{"formula": "CaPdO3", "sg": "Cmcm", "xc": "r2SCAN+rVV10", "net spin moment [Bohr magnetons per atom]": 0.00}
{"formula": "Mg2Sn3O8", "sg": "P63mc", "xc": "Boltzmann equation in the hybrid HSE06", "relative weight of the Wigner coherence term in κ_lat at 300 K (BTE with the HSE06 hybrid functional) [%]": 3.51, "max-to-min anisotropy ratio of the phonon thermal conductivity at 300 K from HSE06 BTE calculations": 2.05, "lattice thermal conductivity along the least conductive direction at 300 K (BTE, HSE06) [W m-1 K-1]": 6.67, "HSE06 mean relative line width of the phonon modes at 300 K from the Peierls-Boltzmann equation [%]": 1.34, "orientation-averaged phonon thermal conductivity at 300 K calculated with the HSE06 hybrid functional [W m-1 K-1]": 11.4}